Calculated properties

Within PET-MAD-S 1.6 (machine-learned potential), trigonal Ge₂MgSrZn₂ [#164] (remark: without LO-TO splitting) is found to have a highest-frequency Γ mode without LO–TO splitting of 225 cm⁻¹.
Within PBE0, MgCdO2 [R-3m] is found to have a calculated smallest direct gap of 4.079 eV.